thermal ALD of Rh on Rh(111) from Rh(C2H4)2Cp, then HCOOH, doses: 10 Pa for 2 s then 100 Pa for 10 s, with 5 s purges
functional: a mean-field microkinetic model on RPBE//rev-vdW-DF2 (worse than guessing on published processes)
remark: this model missed its lab check; the model has no sink for the precursor's carbon, so any that stays limits growth; no growth of Rh; that may be false, as this functional puts deposition too far uphill
net GPC (Rh, 100 °C): 0.00 atoms/nm²
net GPC (Rh, 200 °C): 0.00 atoms/nm²
net GPC (Rh, 300 °C): 0.00 atoms/nm²
net GPC (Rh, 400 °C): 0.00 atoms/nm²

GaN in P6_3mc, wurtzite, uniaxial tension along [0001], all other stress components relaxed
functional: PBEsol
remark: not checked against measurements
engineering strain at the peak of the tensile stress–strain curve: 13.9 %

free pair of neutral bromine and lanthanum atoms, for the lowest state found, signed by the polarity of the lanthanum end
functional: scalar-relativistic r2SCAN
μ(R = 1.3 Å): 2.61 D
μ(R = 1.4 Å): -0.58 D
μ(R = 1.5 Å): -1.75 D
μ(R = 1.6 Å): -0.82 D
μ(R = 1.8 Å): 0.68 D
μ(R = 2 Å): 1.56 D

amorphous Al2O3 surface with an OH density of 7.2 nm⁻², reaction C5H9O2* + H2 → tBuCOOH + H* at a full inhibitor layer of pivalic acid (bound by tBuCOOH + OH* → C5H9O2* + H2O; 3.6 per nm²), in-plane cell area 1.11 nm², pressure of the gas 10 Pa
functional: transition-state theory on HSE06-D3(BJ)//r2SCAN+rVV10
remark: r2SCAN+rVV10 missed its lab check on layers' densities and losses; a higher saddle may lie on the way; one patch of a glass that a learned potential made; the loss may only thin the layer; the slab has a lower form
log₁₀ of the net reaction rate per surface site (s⁻¹) at 150 °C, side reactions ignored: -16.3
log₁₀ of the net reaction rate per surface site (s⁻¹) at 250 °C, side reactions ignored: -11.6
log₁₀ of the net reaction rate per surface site (s⁻¹) at 350 °C, side reactions ignored: -8.6
log₁₀ of the net reaction rate per surface site (s⁻¹) at 450 °C, side reactions ignored: -6.7

reaction 6 Al(C2H5)3(g) + 1/2 [ScI3]2(g) → Al3Sc(s) + 3 Al(C2H5)2I(g) + 12 C2H4(g) + 6 H2(g)
functional: r2SCAN+rVV10//rev-vdW-DF2
remark: this method missed its lab check, putting depositions too far uphill
ΔE_elec of reaction: 11.73 eV
free energy change of the reaction at 200 °C, 1 bar of each gas: 1.16 eV
free energy change of the reaction at 300 °C, 1 bar of each gas: -0.69 eV
free energy change of the reaction at 400 °C, 1 bar of each gas: -2.52 eV

InGaZnO4 in P2/m, vacancy on the In sublattice (VIn), ordered-cation cell, In site, coordination number 6 (O), d_avg = 2.19 Å, M = 1 μB (q = -2), M = 0 μB (q = -3)
functional: HISS
ΔQ in the one-dimensional configuration coordinate diagram (-2/-3): 3.15 amu^½ Å
largest shift in atomic position between the relaxed -2 and -3 charge states: 0.20 Å

gaseous PMe2(NHMe)⁺, doublet, cation of: dimethyl(methylamino)phosphine
functional: ωB97X-D3(BJ)
distance between the central P atom and a coordinating C atom: 1.796 Å
d(P–N): 1.638 Å
θ(C–P–C): 111 degrees
narrowest C–P–N angle: 108 degrees
maximum bond angle θ(C-P-N): 110 degrees

1H-WS2 monolayer, free-standing, with one top-side S point vacancy and one Nb atom, at the transition state for crossing the sheet
functional: r2SCAN+rVV10
out-of-plane position relative to the sheet centre plane: -1.48 Å
Bader charge of Nb: 1.23 e
Hirshfeld spin population of Nb, N↑ − N↓: 0.04 Bohr magnetons
total magnetization: 1 Bohr magnetons
r_min(Nb–S): 2.29 Å
r_min(Nb–W): 2.51 Å

reaction MoH2Cp2* → MoH2(cyclo[CCHCHCHCH])(Cp)* + H* on Mo(110) precovered with 4.6 NH per nm², 1.75 nm² surface supercell
functional: harmonic transition-state theory on r2SCAN+rVV10//rev-vdW-DF2
remark: the same calculation in rev-vdW-DF2 missed its lab check on clean surfaces' barriers; may be too fast, as any rise to the separated fragments isn't counted
log10 k_fwd (s⁻¹) at 200 °C: 2.1
log10 k_fwd (s⁻¹) at 300 °C: 4.1
log10 k_fwd (s⁻¹) at 400 °C: 5.5
log₁₀ of the reaction probability per gas-surface collision at 300 °C, without blocking by the layer: 0.0

polar orthorhombic (Pca21) Hf0.5Zr0.5O2 with Sm on 18.8% of the cation sites and compensating vacancies on 4.69% of the O sites, stress-free, one quasi-random Hf13Zr13Sm6O61 cell, single domain, axis 1 the long one and 3 along the polarization as counted from fluorite
functional: PBEsol
remark: not checked against measurements; the polar phase is strongly distorted; a more distorted form of the stress-free polar phase is lower
piezoelectric coefficient d33: -2.1 pm/V
piezoelectric coefficient d31: 3.5 pm/V
piezoelectric coefficient d32: -1.7 pm/V
piezoelectric coefficient d15: 1.5 pm/V
piezoelectric coefficient d24: 12.3 pm/V
d33,f (clamped film, along c): -1.60 pm/V

gas-phase protolysis Si(CH3)3(N(CH3)2) + N2H4 → Si(CH3)3(NHNH2) + HN(CH3)2
functional: transition-state theory with Eckart tunneling on ωB97M-V//ωB97X-D3(BJ)
remark: this method missed its lab check on rates
common logarithm of the high-pressure limiting rate coefficient in cm³ molecule⁻¹ s⁻¹ at 100 °C: -33.1
common logarithm of the high-pressure limiting rate coefficient in cm³ molecule⁻¹ s⁻¹ at 200 °C: -29.3
common logarithm of the high-pressure limiting rate coefficient in cm³ molecule⁻¹ s⁻¹ at 300 °C: -26.9
common logarithm of the high-pressure limiting rate coefficient in cm³ molecule⁻¹ s⁻¹ at 400 °C: -25.1

orthorhombic ZrRuP, r²SCAN meta-GGA geometry, axes labelled c, a, b from longest to shortest
functional: HSE06 + Boltzmann transport with a constant relaxation time
remark: the same calculation in r2SCAN missed its lab check on Hall coefficients for a constant mean free path
ordinary low-field Hall coefficient RH for B ∥ a at 295 K (negative for electrons): -0.687 ×10⁻¹⁰ m³/C
ordinary Hall coefficient R0 at 295 K in a weak field parallel to b (negative for electron-like carriers): 0.511 ×10⁻¹⁰ m³/C
weak-field ordinary Hall constant at 295 K for a c-axis field (positive if hole-like): -0.380 ×10⁻¹⁰ m³/C
direction-averaged ordinary low-field Hall coefficient RH at 295 K (negative for electrons): -0.186 ×10⁻¹⁰ m³/C

polar orthorhombic (Pca21) HfO2, (101) film at -3% biaxial strain
functional: r2SCAN+rVV10
mean Born effective charge on Hf atoms: 5.20 e
mean Born effective charge on O atoms: -2.60 e

gas-phase dissociative electron attachment e⁻ + PH2(NHtBu) → PH2 + NHtBu⁻
functional: PBE0-D3(BJ)//ωB97X-D3(BJ)
remark: not checked against measurements
reaction threshold energy from thermochemistry at 0 K: 2.34 eV

freestanding Ga2O3 membrane with (010) faces and 10 cation layers, taken from the β polymorph (C2/m), orientation given for a 12.2 × 3.0 × 5.8 Å bulk cell, top and bottom each with 2 × (O exchanged for 2 F) per 69 Å²
functional: r2SCAN+rVV10
remark: not checked against measurements
average bond length d_avg in cation layer 1 counted from the side where the vacuum level is higher: 1.859 Å
average bond length d_avg in cation layer 2 counted from the side where the vacuum level is higher: 1.934 Å
average bond length d_avg in cation layer 3 counted from the side where the vacuum level is higher: 1.925 Å
average bond length d_avg in cation layer 4 counted from the side where the vacuum level is higher: 1.929 Å
average bond length d_avg in cation layer 5 counted from the side where the vacuum level is higher: 1.929 Å
average bond length d_avg in cation layer 6 counted from the side where the vacuum level is higher: 1.929 Å

free pair of neutral potassium and cobalt atoms, interaction energy as a fraction of the bare internuclear repulsion, lowest state identified
functional: scalar-relativistic r2SCAN
remark: not checked against measurements
screening function Φ(R = 0.2 Å): 0.262
screening function Φ(R = 0.25 Å): 0.204
screening function Φ(R = 0.3 Å): 0.158
screening function Φ(R = 0.35 Å): 0.123
screening function Φ(R = 0.4 Å): 0.0982
screening function Φ(R = 0.45 Å): 0.0801

B-Gd co-doped wurtzite AlN with 4.17% B and 4.17% Gd on the cation sites, σ = 0, single SQS configuration, Al44B2Gd2N48
functional: r2SCAN+rVV10
volume per cation site: 20.90 Å^3
axial ratio c/a: 1.601
mean internal coordinate u: 0.3815

gaseous SOBr2, name: thionyl bromide
functional: binary-encounter-Bethe (BEB) theory on Hartree-Fock orbitals with an ωB97M-V threshold
remark: not checked against measurements
peak value of the total electron ionisation cross-section Q_ion: 11.4 Å²
electron energy at the peak of the ionisation cross section: 72 eV

bare (110)-oriented tungsten surface, Cl atom (in ClSi; bonded to Si) of the adsorbed product of the step SiH2Cl2 → SiH2Cl* + Cl*, 0.88 nm⁻² coverage
functional: PBEsol ΔSCF on r2SCAN+rVV10 geometries
remark: not checked against measurements; the product may have lower forms
Cl 2p3/2 CLS vs. Si-bonded Cl in gas-phase SiH2Cl2 (WF of the adsorbate-free surface added): -2.13 eV

Cu (111), bare, reaction HfCp(NMe2)3 → Hf(C5H5)(NMe2)2* + NMe2* (HfCp(NMe2)3 = (cyclopentadienyl)tris(dimethylamido)hafnium) at a full inhibitor layer of butanethiol (bound by BuSH → C4H9S* + ½ H2; 6.1 per nm²), in-plane cell area 1.48 nm², pressure of the gas 10 Pa
functional: transition-state theory on rev-vdW-DF2//r2SCAN+rVV10
remark: not checked against measurements; a surface atom is drawn up, over an unknown barrier; from a constrained structure, not a true saddle; includes a rearrangement of the surface; the inhibitors move aside, over an unknown barrier; with estimated vibrations
Arrhenius activation energy for reaction from the adsorbed state (250 °C): 2.66 eV
log10 of the surface reaction rate constant relative to the adsorbed state, k in s⁻¹, T = 250 °C: -15.9
log10 of the reactive sticking probability at 250 °C: -31.6

intermediate in the aqueous cleavage of the Si-N bond of Si(NH2)3-NHSiH3 (a cluster model of silicon nitride) by water (helped by NH3), 3 further explicit waters, etchant at 1 mol/L, associative path; at this point: adduct
functional: B3LYP-D4/C-PCM
Si(central)–N(leaving) bond length: 1.770 Å
interatomic distance between Si and O in the new bond: 1.859 Å
angle of the new bond relative to the bond to the leaving group: 89 degrees

La,F-codoped polar orthorhombic HfO2 (Pca2₁) with La on 12.5% of cation sites and F on 6.25% of anion sites, zero stress, one Hf28La4O60F4 SQS supercell, coherent switching, oxygen moving across the cation planes, Pbcm pathway
functional: r2SCAN+rVV10
transition-state volume per cation: 34.27 Å^3
calculated bandgap energy (at the transition state): 4.4 eV

O-for-N substitution in a suspended h-BN monolayer
functional: dielectric-dependent range-separated hybrid r2SCAN
thermodynamically stable charge state with the Fermi level at mid-gap: 1 e
largest stable q (signed): 1 e
lowest stable charge state: 0.00 e

WCl6 in R-3
functional: RPBE//rev-vdW-DF2
remark: not checked against measurements; has imaginary modes
heat of formation: -0.8 eV/atom
lab value: formation enthalpy = -602.5 kJ/mol (298 K)